A (100)-oriented surface of In₄GaAs₄Sb [I4̄m2, no. 119] (4.3-Å-thick slab) was studied in r²SCAN, where its E_surf equals 0.44 J/m².
Within PET-OMAD-S (machine-learned potential), the (001) surface of SrZnCl4 [I41/a] (7.1 Å film) is found to have an E_surf of 0.19 J/m².
A (101̄0)-oriented surface of SrSiV₂O₈ [P3̄, no. 147] (9.2-Å-thick slab) was studied in r²SCAN, where its E_surf equals 0.81 J/m².
A (100)-oriented surface of perovskite LuGaO₃ (5.5-Å-thick slab) was studied in HSE, where its E_surf equals 1.33 J/m².
A (100)-oriented surface of Cs₂Rb₂OAt₂ [I4/mmm, no. 139] (8.5-Å-thick slab) was studied in DFT-LDA (remark: doubtful: it includes the strain energy of another functional's geometry), where its E_surf equals 0.23 J/m².
Within MACE-MPA-0 (machine-learned potential), a (0001)-oriented surface of tantalum telluride (Ta₃Te₄) [P6₃/m, no. 176] (5.3-Å-thick slab) is found to have an E_surf of 0.51 J/m².
The (110) surface of HfTiTaPd [P4mm] (11.4 Å film) was studied in GGA-PBEsol, where its E_surf equals 2.20 J/m².
Within r²SCAN, a (101̄0)-oriented surface of intermetallic BaSr [P3̄m1, no. 164] (11.0-Å-thick slab) is found to have an E_surf of 0.35 J/m².